{"formula": "Ca2PbCl6", "sg": "P-31m", "xc": "rev-vdW-DF2", "remark": "without LO-TO splitting", "maximum zone-center phonon frequency (no LO-TO splitting) [cm⁻¹]": 237}
{"formula": "α-Li₃N", "case": "(0001) in-plane biaxial strain of +2%", "xc": "r²SCAN", "remark": "without LO-TO splitting", "maximum zone-center phonon frequency (no LO-TO splitting) [cm⁻¹]": 690}